Simulation summary

crystal	case	theory	smallest-magnitude principal value of the ¹³C hyperfine tensor [MHz]	¹³C hyperfine tensor eigenvalue with the second-largest absolute value [MHz]	principal ¹³C hyperfine coupling constant of largest magnitude [MHz]	core polarisation term of the ¹³C isotropic HFCC [MHz]
4H-silicon carbide	Auᵢ, 4H polytype, charge +2, spin 1/2, about Cs symmetry, nucleus: C with 3 Si at 1.82 to 1.83 Å and 1 Au at 2.04 Å, 3.63 Å from the atom with the most spin	HSE06 hybrid DFT	-5.22	-5.65	22.0	-10.1